Simulation summary

The (11-20) surface of TlGaPAs [R3m] (6.2 Å film) was studied in DFT-PBEsol, where its electron affinity (EA) equals 4.7 eV.

Within DFT-PBE, a neutral tin-site vacancy in Si$_{2}$GeSn [No. 115] (vs. pure elements, 32 atoms/cell) is found to have an E$_{f}$ of 2.7 eV.